First-principles data

crystal & space group & functional & result \\
\hline
Mg₄NF₅ & No. 12 & r2SCAN & strongest infrared line 563 cm-1; strongest infrared line's intensity 583 km/mol; total infrared intensity 3610 km/mol; highest polar longitudinal frequency 707 cm-1 \\
SnTaO₃ & No. 5 & r2SCAN & formation energy -2.36 eV/atom \\